Computed values

orthorhombic AgBaS₃Sc (space group No. 62) | r2SCAN | electronic band gap at the r2SCAN level without SOC: 1.26 eV